First-principles data

When Ba3CaAl8 in R3m is calculated with r²SCAN (remark: metallic, and in good metals electrons carry most of the heat), the K/G is 1.41, the compressional wave velocity is 4.92 km/s, the transverse speed of sound is 2.97 km/s, the average acoustic velocity is 3.29 km/s, the θ_D is 337 K and the minimum lattice thermal conductivity is 0.72 W/m·K.